DFT results

formula & symmetry & theory & mean distance from Mo to its 5 nearest neighbours [Å] \\
\hline
MoWC2 & P-1 & DFT-PBEsol & 2.133 \\